Calculated properties

Q: What does rev-vdW-DF2 give for a nanosheet of tantalum disulfide (TaS₂) [R-3m] (4-layer)?
A: The DOS near E_F (about ±0.2 eV) is 0.511 states/eV per atom.

Task: estimate the SCAN result for a sheet of Ta2SSe3 [Pm] (2 layers).
Answer: DOS near E_F (about ±0.2 eV) 0.651 states/eV per atom

Q: What does GGA-PBEsol give for Ge₃C [P3m1]?
A: The DOS near E_F (about ±0.2 eV) is 0.168 states/eV per atom.

Task: estimate the GGA-PBEsol result for CaFe₂P₂ [I4/mmm].
Answer: DOS near E_F (about ±0.2 eV) 0.410 states/eV per atom

Q: What does GGA-PBE give for a thin (101)-oriented layer of AgIn₂ (~9 Å thick) (remark: doubtful)?
A: The DOS near E_F (about ±0.2 eV) is 0.390 states/eV per atom.

Task: estimate the GGA-PBE result for the (110) surface of TiVMnCo [P4mm] (6.2 Å film).
Answer: DOS near E_F (about ±0.2 eV) 1.156 states/eV per atom, spin polarization around the Fermi energy -33.89 % and maximum atom-resolved spin moment 1.312 μ_B

Task: estimate the r2SCAN+rVV10 result for the L10 NiFe(101) surface [P4/mmm] (film thickness 12.3 Å).
Answer: DOS near E_F (about ±0.2 eV) 0.716 states/eV per atom, spin polarization around the Fermi energy -59.34 % and maximum atom-resolved spin moment 3.119 μ_B

Q: What does GGA-PBEsol give for the Ru₂PtNi(110) surface [P4mm] (film thickness 3.8 Å)?
A: The DOS near E_F (about ±0.2 eV) is 1.561 states/eV per atom.